Computed values

Task: estimate the r²SCAN + SOC result for Y4C7 (space group P2_1/c) (remark: The undoped crystal's own electrons and holes change the coefficient by 10 μV/K or more up to 10¹⁹ per cm³ at 900 K, and the second set's often at heavier doping and lower temperature too. Those values hang on the gap, and on giving electrons and holes the same relaxation time. r2SCAN usually makes a gap too narrow. HSE06 gives these bands a gap of 1.19 eV).
Answer: undoped Seebeck coefficient (third, 900 K) -5 μV/K

Task: estimate the r²SCAN + SOC result for Bi3AsS6 (space group P2_1/m) (remark: The undoped crystal's own electrons and holes change the coefficient by 10 μV/K or more up to 10¹⁸ per cm³ at 600 K and up to 10²⁰ at 900 K, and the second set's often at heavier doping and lower temperature too. Those values, of which some even have their sign reversed, hang on the gap, and on giving electrons and holes the same relaxation time. r2SCAN usually makes a gap too narrow. HSE06 gives these bands a gap of 0.95 eV).
Answer: undoped Seebeck coefficient (best conducting, 300 K) -806 μV/K and undoped Seebeck coefficient (second, 300 K) -405 μV/K